Compound  Symmetry  Case  Method  Remark  Result  measured
tetragonal Hf2TiC3  #139  -  PET-OMat-S (machine-learned potential)  -  min. optical phonon freq. at Γ (imag. as negative) 128.8 cm^-1  -
rhombohedral HTaO3  #148  -  PBEsol  -  min. optical phonon freq. at Γ (imag. as negative) -1423 cm^-1  -
α-GaN  -  at 12 GPa  PBEsol  -  min. optical phonon freq. at Γ (imag. as negative) 131.4 cm^-1; relative permittivity εr (electronic contribution, averaged over directions) 5.555; isotropically averaged refractive index n(λ → ∞) 2.357; birefringence Δn (ne − no) 0.036  GaN (hexagonal, P63mc) at ambient pressure: electronic permittivity = 5.35 (298 K), refractive index = 2.33 (at 1240 nm, at 1 eV)
hexagonal CdSe  -  (0001) plane strained biaxially by -1.6%  bond-order (force field)  -  min. optical phonon freq. at Γ (imag. as negative) 55.24 cm^-1  -
hexagonal WMo7N8  #187  -  PBEsol  -  min. optical phonon freq. at Γ (imag. as negative) 65.14 cm^-1  -
Te-I  -  +3.6% (0001) biaxial strain, out-of-plane dimension fixed  PBE+D3(BJ)  -  min. optical phonon freq. at Γ (imag. as negative) 81.99 cm^-1  -
rhombohedral SiGe  #166  -  PET-OMat-S (machine-learned potential)  -  min. optical phonon freq. at Γ (imag. as negative) 76.19 cm^-1  -
tetragonal TiCoAgAl  #99  -  EAM (force field)  doubtful: it relaxed to a cell whose proportions differ from the given one's by over 8%  min. optical phonon freq. at Γ (imag. as negative) 90.04 cm^-1  -
trigonal Mo4S5Se3  #156  (0001) plane strained biaxially by -1%  PBE+D3(BJ)  -  min. optical phonon freq. at Γ (imag. as negative) 22.01 cm^-1  -
tetragonal ZnN2  #139  -  PBEsol  -  min. optical phonon freq. at Γ (imag. as negative) -87.26 cm^-1  -
CuAu-ordered InGaP2  -  -  PET-OMat-S (machine-learned potential)  -  min. optical phonon freq. at Γ (imag. as negative) 76.85 cm^-1  -
Pb2HfTiO6  R3m  -  PBE  -  min. optical phonon freq. at Γ (imag. as negative) -43.16 cm^-1; relative permittivity εr (electronic contribution, averaged over directions) 6.678  -